DFT results

AlH2(dmap) adsorbed on Al-terminated Ni2Al3(10-11), dmap: 1-dimethylamino-2-propoxide
functional: detailed balance with unit sticking on RPBE//rev-vdW-DF2
remark: the same calculation in rev-vdW-DF2 missed its lab check on binding energies
log10(k_des/s⁻¹) at 200 °C: 5.1
log10(k_des/s⁻¹) at 300 °C: 7.5
log10(k_des/s⁻¹) at 400 °C: 9.1